Simulation summary

Calculations on the reaction Rh(acac)(CO)2* + O* → Rh(CH3C(O)CHC(CH2)O)(CO)2* + OH* on Rh(111) precovered with 5.1 O per nm² (1.57 nm² cell, acac: acetylacetonate) with harmonic transition-state theory on optB88-vdW//rev-vdW-DF2 (remark: the same calculation in rev-vdW-DF2 missed its lab check on clean surfaces' barriers; may be too fast, as any rise to the separated fragments isn't counted) yield a log10 of the forward rate constant in s⁻¹ (200 °C, per site at unit coverages) of 2.5, a log10 of the forward rate constant in s⁻¹ (300 °C, per site at unit coverages) of 4.2 and a log10 of the forward rate constant in s⁻¹ (400 °C, per site at unit coverages) of 5.4.
With harmonic transition-state theory on RPBE//rev-vdW-DF2, we obtain for cleavage of hydrogen from surface-bound SiH2I2, with SiHI2 and H both staying adsorbed, on tetragonal MoSi2(112) terminated by silicon (remark: the reactant is unbound in this method, so this means little) a log10 of the forward rate constant in s⁻¹ (200 °C) of 9.6, a log10 of the forward rate constant in s⁻¹ (300 °C) of 10.2 and a log10 of the forward rate constant in s⁻¹ (400 °C) of 10.5.
With harmonic transition-state theory on r2SCAN+rVV10//rev-vdW-DF2, we obtain for the reaction Ti(C2H5)I3* + H* → TiI3* + C2H6* on Al-terminated Al3Ti(110) (remark: the same calculation in rev-vdW-DF2 missed its lab check on barriers; may include the slab's own magnetism) a log10 of the forward rate constant in s⁻¹ (200 °C, per site at unit coverages) of 2.8, a log10 of the forward rate constant in s⁻¹ (300 °C, per site at unit coverages) of 4.8 and a log10 of the forward rate constant in s⁻¹ (400 °C, per site at unit coverages) of 6.1.
Calculations on the elementary step CH3* + * → CH2* + H* on Al3Ta(110) with Al termination with harmonic transition-state theory on rev-vdW-DF2 (remark: this method missed its lab check on barriers) yield a log10 of the forward rate constant in s⁻¹ (200 °C) of -2.6, a log10 of the forward rate constant in s⁻¹ (300 °C) of 0.0, a log10 of the forward rate constant in s⁻¹ (400 °C) of 1.8 and a log10 of the backward rate constant in s⁻¹ (300 °C, per site at unit coverages) of 5.4.
With harmonic transition-state theory on rev-vdW-DF2, we obtain for the reaction Cu(hfac)2* → Cu(CF3C(O)CC(CF3)O)(hfac)* + H* on Al-terminated θ-CuAl2(001) precovered with 3.8 CH3 per nm² (1.83 nm² cell, hfac: hexafluoroacetylacetonate) (remark: this method missed its lab check on clean surfaces' barriers; the surface itself rearranges; it may split as it lands; the search may have missed a lower arrangement of the layer; may be too fast, as any rise to the separated fragments isn't counted) a log10 of the forward rate constant in s⁻¹ (200 °C) of -11.4, a log10 of the forward rate constant in s⁻¹ (300 °C) of -7.1 and a log10 of the forward rate constant in s⁻¹ (400 °C) of -4.0.
Calculations on the reaction CH3CH2CH2CH* → CH3CH2CH2C* + H* on W(110) with harmonic transition-state theory on RPBE//rev-vdW-DF2 yield a log10 of the forward rate constant in s⁻¹ (200 °C) of 13.0, a log10 of the forward rate constant in s⁻¹ (300 °C) of 13.1, a log10 of the forward rate constant in s⁻¹ (400 °C) of 13.1 and a log10 of the backward rate constant in s⁻¹ (300 °C, per site at unit coverages) of 4.1.
With harmonic transition-state theory on r2SCAN+rVV10//rev-vdW-DF2, we obtain for the surface reaction Rh(CH3)F5_ads → RhF5_ads + CH3_ads at the Al/Rh-terminated (110) surface of RhAl (remark: the same calculation in rev-vdW-DF2 missed its lab check on barriers; the barrier may be far too high, as the path may not begin at the reactant's lowest pose; only an estimate, as no saddle converged) a log10 of the forward rate constant in s⁻¹ (200 °C) of 9.5, a log10 of the forward rate constant in s⁻¹ (300 °C) of 10.0, a log10 of the forward rate constant in s⁻¹ (400 °C) of 10.3 and a log10 of the backward rate constant in s⁻¹ (300 °C, per site at unit coverages) of -4.0.
With harmonic transition-state theory on rev-vdW-DF2, we obtain for Al(C2H5)3Br_ad → Al(C2H5)3_ad + Br_ad on Al-terminated γ-TiAl (110) (remark: this method missed its lab check on barriers) a log10 of the forward rate constant in s⁻¹ (200 °C) of 8.5, a log10 of the forward rate constant in s⁻¹ (300 °C) of 9.3, a log10 of the forward rate constant in s⁻¹ (400 °C) of 9.9 and a log10 of the backward rate constant in s⁻¹ (300 °C, per site at unit coverages) of 9.1.
Calculations on decomposition of adsorbed CH2CO to adsorbed CH2 and adsorbed CO on the Ni(111) surface with harmonic transition-state theory on RPBE//rev-vdW-DF2 yield a log10 of the forward rate constant in s⁻¹ (200 °C) of 11.1, a log10 of the forward rate constant in s⁻¹ (300 °C) of 11.5, a log10 of the forward rate constant in s⁻¹ (400 °C) of 11.8, a log10 of the backward rate constant in s⁻¹ (300 °C, per site at unit coverages) of 2.2 and a log10 of the reaction probability per collision from the gas (300 °C) of -2.8.
With harmonic transition-state theory on rev-vdW-DF2, we obtain for the reaction CH2CHCHCO* → CHCHCHCO* + H* on Ru(0001) (remark: this method missed its lab check on barriers) a log10 of the forward rate constant in s⁻¹ (200 °C) of 10.0, a log10 of the forward rate constant in s⁻¹ (300 °C) of 10.4, a log10 of the forward rate constant in s⁻¹ (400 °C) of 10.8, a log10 of the backward rate constant in s⁻¹ (300 °C, per site at unit coverages) of 6.1 and a log10 of the reaction probability per collision from the gas (300 °C) of 0.0.
Calculations on the CH3OH* → CH3* + OH* step on ruthenium/silicon-terminated CsCl-type RuSi(110) with harmonic transition-state theory on r2SCAN+rVV10//rev-vdW-DF2 (remark: the same calculation in rev-vdW-DF2 missed its lab check on barriers) yield a log10 of the forward rate constant in s⁻¹ (200 °C) of -0.5, a log10 of the forward rate constant in s⁻¹ (300 °C) of 2.1, a log10 of the forward rate constant in s⁻¹ (400 °C) of 4.0, a log10 of the backward rate constant in s⁻¹ (300 °C, per site at unit coverages) of -2.0 and a log10 of the reaction probability per collision from the gas (300 °C) of -8.2.
Calculations on CCCC_ad → 2 C2_ad on Co/Si-terminated CoSi(100) with harmonic transition-state theory on rev-vdW-DF2 (remark: this method missed its lab check on barriers) yield a log10 of the forward rate constant in s⁻¹ (200 °C) of 2.3, a log10 of the forward rate constant in s⁻¹ (300 °C) of 4.0, a log10 of the forward rate constant in s⁻¹ (400 °C) of 5.2 and a log10 of the backward rate constant in s⁻¹ (300 °C, per site at unit coverages) of 2.8.